Simulation summary

ZnEt2 adsorbed on bare In0.5Ga0.5As(110), coverage 0.51 per nm², intact | r2SCAN+rVV10 (remark: the alloy is an ordered stand-in) | closest bonding distance of adsorbate Zn to surface As 2.48 Å | closest bonding distance of adsorbate C to surface Ga 2.14 Å | largest adsorption-induced change in Zn-C bond length 0.342 Å | largest adsorption-induced change in C-H bond length 0.017 Å